hydroxylated α-cristobalite SiO$_2$(101) (single silanols, 4.9 OH/nm²), band of the bend of OH bonded to Si (mixed with the Si-O stretch of OH bonded to Si; motion of the slab's own bonds; the higher in wavenumber of 2 such; one mode per cell) at the reacting site after the step O-SiMe3* + [AlMe2(OiPr)]2 → O-Al2Me3(OiPr)2* + SiMe4 (earlier: SiMe3(NMe2) binds at O-H and loses NMe2 as HNMe2), 1.6 nm² per periodic cell
functional: r2SCAN+rVV10
remark: not checked against measurements; the product may have lower forms
IR intensity per cell from the dynamic dipole normal to the surface: 0.0 km/mol